DFT results

layered hexagonal ZnO doped with 33.3 cat% Ca, held flat (σ = 0, single SQS configuration, Zn₃₂Ca₁₆O₄₈) was studied in DFT (LDA) (remark: not checked against measurements), where its energy referenced to the wurtzite polymorph equals 54.5 meV per formula unit.

Within DFT (r2SCAN), interstitial H in Cu (Fm-3m) (most stable site, H next to 6 Cu) is found to have a H vibrational energy ħω (lowest of three modes, frozen host lattice) of 96 meV, a H LVM energy (middle of 3 modes, fixed host) of 96 meV and a highest vibrational mode energy ħω of H (host atoms fixed) of 96 meV.

A surface O atom (bonded to H and 2 Al, and to Hf of the adsorbate; donating an H bond to O; level with the adsorbate-free surface's top heavy atom) beside the adsorbed product of the step O-H* + O-HfCl3* → (O)2HfCl2* + HCl (earlier: HfCl4 binds at O-H and loses Cl as HCl) on hydroxylated α-Al2O3(0001), with 15.3 bridging OH per nm² (coverage 0.73 per nm²) was studied in r²SCAN+rVV10 (remark: the product may have lower forms), where its O-H bond distance equals 0.97 Å, its shortest O-Al bond distance equals 1.82 Å, its d_max(O–Al) equals 1.92 Å, its d(O–Hf_ads) equals 2.59 Å and its H-to-acceptor separation in the H bond donated to oxygen equals 2.30 Å.

One impact of a neutral 8 eV He atom on adsorbate-free W(100) (0° off-normal, 0 K slab, initial line of flight 1.65 and 1.80 Å from two W atoms of the top layer, depth z positive into the slab from the outermost host atom) was studied in r²SCAN molecular dynamics (remark: one trajectory, not a mean), where its r(projectile–nearest atom) at t = 0.7 fs equals 3.49 Å, its r(projectile–nearest atom) at t = 4 fs equals 2.93 Å, its r(projectile–nearest atom) at t = 7.4 fs equals 2.42 Å, its r(projectile–nearest atom) at t = 11 fs equals 2.00 Å, its r(projectile–nearest atom) at t = 15 fs equals 1.74 Å and its r(projectile–nearest atom) at t = 21.4 fs equals 1.41 Å.

TS1 (aqueous In–P cleavage by OH⁻, In(OH)₂(H₂O)-PH₂ cluster model of InP) (3 further explicit waters, etchant at 1 mol/L, hydrolysis; at this point: In-O forms and In-P breaks) was studied in B3LYP-D4/C-PCM, where its indium–phosphorus separation along the bond to the leaving group equals 3.635 Å, its magnitude of the imaginary wavenumber equals 72 cm-1, its internuclear distance of the nascent In–O bond equals 2.200 Å and its angle of the bond being formed to the leaving-group bond equals 61 degrees.

the gas-phase dissociative electron attachment e⁻ + TiMeF → TiF + CH3⁻ was studied in PBE0-D3(BJ)//ωB97X-D3(BJ) (remark: not checked against measurements), where its thermodynamic threshold energy at 0 K equals 2.73 eV.

Within r²SCAN+rVV10, the reaction MoCl5 → MoCl4* + Cl* (dissociative adsorption) on clean molybdenum (110) surface (1.12 nm² simulation cell) (remark: not checked against measurements) is found to have an E_rxn at the most stable site found (product vs. separated reactants) of -8.30 eV.

the Cu-decorated (112̄2)[11̄00] symmetric tilt grain boundary in hcp Ru (solute coverage 1.06 atoms/nm²) was studied in RPBE (remark: the same calculation in r2SCAN missed its lab check), where its energy change on moving the solute from its most stable bulk Ru site to the most stable segregation site (negative if bound) equals -0.24 eV.